Computed values

Within ωB97M-V/SMD//B3LYP-D4, hydrolytic Si–O scission aided by NH3(aq) in the Si(CH3)2(OH)-OSiH3 cluster representing a low-k SiCOH dielectric (3 additional explicit water molecules, 1 M etchant, associative mechanism) (remark: this method missed its lab check; in ωB97M-V/SMD it lies below a neighboring minimum, so is no barrier from that side) is found to have a relative Gibbs energy of TS1 (Si-O bond forming and H transfer, 25 °C, separated reactants taken as zero) of 79.8 kJ mol⁻¹.
Within r2SCAN-D4/SMD//B3LYP-D4, the aqueous cleavage of the Ge-Ge bond of GeH2-Ge on an edge of a ten-atom cage cut from germanium and capped with H, as on a (100) face (a cluster model of germanium) by F⁻ (3 further explicit waters, etchant at 1 mol/L, direct path with no adduct) (remark: this method missed its lab check; no saddle was found, so a constrained structure stands in for it) is found to have a Gibbs energy at 25 °C of transition state 1 (Ge–F formation with Ge–Ge scission) with respect to the infinitely separated reactants of 136.4 kJ mol⁻¹ and a ΔG(separated reactants → transition state 2) for forming the Ge–O bond at 25 °C of 139.3 kJ mol⁻¹.
Within ωB97M-V/C-PCM//B3LYP-D4, the Si-Si bond of the silicon native-oxide cluster model SiH(OSiH3)2-SiH3 undergoing oxidation by H2O2 plus NH3 in aqueous solution (multi-step oxidation pathway, 3 extra explicit waters, 1 mol L⁻¹ pre-associated etchant) (remark: this method missed its lab check; no saddle was found, so a constrained structure stands in for it) is found to have a ΔG‡(TS1) vs. separated reactants (Si–O formation, 25 °C) of 66.5 kJ mol⁻¹.
the cleavage of the Ga–As bond by HBr in water for the GaCl2(H2O)-AsH2 cluster model of GaAs (pathway with the new ligand coordinating to the metal first, 3 additional explicit waters, preformed etchant complex at 1 mol/L) was studied in r2SCAN-D4/SMD//B3LYP-D4 (remark: this method missed its lab check; includes the metal's uptake of water; the metal may hold too few waters), where its ΔG_TS1 vs. isolated reactants (Ga-Br forms, Ga-O breaks, H transfer, 25 °C) equals 39.3 kJ mol⁻¹, its Gibbs free energy of the first intermediate (bond intact, new non-water ligand on the metal) relative to the separated reactants at 25 °C equals -7.9 kJ mol⁻¹ and its relative Gibbs energy of TS2 (hydrogen transfer, 25 °C, separated reactants as zero) equals 28.9 kJ mol⁻¹.